According to HSE06, a vacancy of Ge next to interstitial Li in diamond-cubic Ge (Fd-3m) (net spin 2 μB at charge -1 and 1 μB at charge -2) (remark: the spin is unsure; less sure for a partly filled level; depends on the cell's size; from an extrapolated curve; such barriers missed their lab check, and real ones can be far lower) has a classical capture barrier from the configuration-coordinate curves (electron capture at charge -1) of 0.73 eV and a classical capture barrier from the configuration-coordinate curves (hole capture at charge -2) of 0.49 eV.
At the HSE06 level, a Si atom (bonded to 1 F at 1.60 Å, 1 O at 1.63 Å and 2 Si at 2.33 Å; bonded to the added F; 0.6 Å into the Si from the Si/SiO2 interface at the channel's upper face) at a Si dangling bond (backed by two Si and one O) with added F (charge 0; 0.1 Å into the amorphous SiO2 from the Si/SiO2 interface at the channel's upper face) in a stack of HfO2-on-SiO2 bilayer on Si(001), structural model 2 (remark: one small model of the interface) shows an intrinsic-atomic-orbital (IAO) charge of Si (ground state) of 1.14 e.
At the LAK on r2SCAN geometries level, a Zn atom (bonded to 4 O; 2.46 Å from the defect) at interstitial H (charge +1; as a hydroxyl; nearest metals Zn at 2.4 Å, Zn at 2.4 Å, Zn at 2.5 Å, Zn at 2.6 Å and In at 2.6 Å) in a-InZnO (In:Zn = 1:2) (remark: such values missed their lab check; a learned potential made the glass) shows a quadrupole coupling C_Q of ⁶⁷Zn of -21.6 MHz.
At the harmonic transition-state theory on r2SCAN+rVV10//rev-vdW-DF2 level, the reaction cyclo[C(CCH2)CCHCHCH]* → cyclo[CCCHCHCH]* + CH2C* on Co/Si-terminated CoSi2(110) (remark: the same calculation in rev-vdW-DF2 missed its lab check on barriers; the surface itself rearranges; the barrier may be too low, as DFT didn't follow the whole path) shows a log10 of the backward rate constant in s⁻¹ (300 °C, per site at unit coverages) of 2.2.
According to r²SCAN, Al on Zr's site next to N on O's site in HfZrO4 (Pc) (polar orthorhombic phase, Hf and Zr in alternate (001) planes, charge +1, at a 3-fold site of O, C1 symmetry) has a bond length N-O (at the defect) of 1.425 Å, a mean distance from Al to 2 O neighbours (for the defect's Al) of 1.833 Å and a net spin moment of 1 μB.
According to rev-vdW-DF2, an ordered monolayer of the amine C12H27N (R-NH2 → RNH2*, R = dodecyl) on bare Ti(0001) (5.39 molecules per nm², 2 per cell) (remark: r2SCAN+rVV10's magnetism here may be an artefact; without spin, though the layer may be magnetic) has a number of gauche bonds in the tails of 0 per cell, a mean number of bonds to the surface of 1 per molecule and a mean bond length from the molecule's N to the surface's Ti of 2.27 Å.
According to r2SCAN on r2SCAN+rVV10 geometries, a C atom (in a molecule with no bond to the surface; bonded to H, 2 C and Ru; one of 10 alike) of intact adsorbed RuCp2 on amorphous InGaZnO4 bearing 6.9 OH groups per square nanometer (coverage 0.86 × 10¹⁴ cm⁻²) (remark: one small patch, and a learned potential made the glass; the surface is metastable, as it has a lower form) has a Bader charge of C (ground state) of -0.15 e, a Bader charge of C (with the core hole, counting its charge) of -1.18 e, an adsorbate's gain of Bader electrons with the core hole (which overstates the charge transfer) of 0.07 and a range of the initial-state C 1s shifts over the like atoms (highest less lowest) of 0.35 eV.
At the rev-vdW-DF2 on r2SCAN+rVV10 geometries level, the reaction Ge-Se + H2O → Ge-OH + H-Se of one molecule with one Ge-Se bond in a-GeSe (single reaction site picked for a low TS: breaking bond 2.52 Å, first shell of attacked Ge 3 Se, first shell of leaving Se 2 Ge, angle at leaving atom 89°) (remark: the same calculation in r2SCAN+rVV10 missed its lab check on reaction energies; a learned potential made the glass; the attacked bond doesn't fully break) shows a reaction energy (from the free gas and the empty glass, negative if favourable) of 0.27 eV.
According to PBEsol ΔSCF on r2SCAN+rVV10 geometries, an O atom (bonded to N) of intact adsorbed Co(CO)3(NO) on Rh(111) (clean surface) (coverage 1.01 × 10¹⁴ cm⁻²) (remark: its lab check passed, but had no case like this; at best metastable, as a reacted form is lower; a charge-transfer final state, so the main line may lie higher) has a core-level O 1s binding energy (from the Fermi level, calibrated to one measured line) of 532.83 eV.
According to r2SCAN on r2SCAN+rVV10 geometries, an F atom (bonded to Si, and to Al of the surface) of intact adsorbed SiF2 on clean α-Al2O3(0001) slab (coverage 0.73 × 10¹⁴ cm⁻²) (remark: partly dissociated, with a bond stretched by over 18%; at best metastable, as a reacted form is lower) has a Bader charge of F (ground state) of -0.88 e, a Bader charge of F (with the core hole, counting its charge) of -0.07 e and an adsorbate's gain of Bader electrons with the core hole (which overstates the charge transfer) of 0.19.
At the r2SCAN+rVV10//rev-vdW-DF2 level, the elementary step AlCl3F* → AlCl2F* + Cl* at the Al/Ru-terminated (110) surface of RuAl (remark: the same calculation in rev-vdW-DF2 missed its lab check; the slab's lower magnetic state isn't used) shows an activation barrier from the adsorbed reactant of 0.14 eV.
At the DD-RSH-CAM level, B on the Si site in zircon (ZrSiO4) (remark: a further charge may be stable; this method missed its lab check) shows a lowest stable charge of -1 e.